{"formula": "Ag4 Se5 Sn1(001) surface", "sg": "I4/m, no. 87", "case": "8.2 Å thick layer", "xc": "MACE-MPA-0 (machine-learned potential)", "γ_surf [J m-2]": 0.26}
{"formula": "Mo3 Ta1(110) surface", "sg": "Fm-3m, no. 225", "case": "8.9 Å thick layer", "xc": "HSE", "remark": "doubtful: it includes the strain energy of another functional's geometry", "γ_surf [J m-2]": 3.18}
{"formula": "Co2 Fe3 Ni7(001) surface", "sg": "C2, no. 5", "case": "6.0 Å thick layer", "xc": "GGA-PBEsol", "γ_surf [J m-2]": 2.52}
{"formula": "Al4 Ge2 Ni1 Y1(11-20) surface", "sg": "R-3m, no. 166", "case": "6.1 Å thick layer", "xc": "HSE", "remark": "doubtful: it includes the strain energy of another functional's geometry", "γ_surf [J m-2]": 1.36}
{"formula": "As1 Cu1 Ge1 Se1(11-20) surface", "sg": "R3m, no. 160", "case": "3.9 Å thick layer", "xc": "GGA-PBEsol", "γ_surf [J m-2]": 0.46}
{"formula": "Fe1 Ga1 Zr4(110) surface", "sg": "P4/mcc, no. 124", "case": "13.7 Å thick layer", "xc": "GGA-PBEsol", "γ_surf [J m-2]": 1.68}
{"formula": "Ca1 Sc1 Se2(10-10) surface", "sg": "R-3m, no. 166", "case": "4.5 Å thick layer", "xc": "MACE-MPA-0 (machine-learned potential)", "γ_surf [J m-2]": 0.65}
{"formula": "Au1 Mg2 Rh1(110) surface", "sg": "P4/mmm, no. 123", "case": "11.4 Å thick layer", "xc": "r2SCAN+D3(BJ)-ATM", "γ_surf [J m-2]": 1.48}